| compound | symmetry | method | E$_{form}$ [eV per atom] |
|---|---|---|---|
| Sc6In2B | Fm-3m | r2SCAN | -0.49 |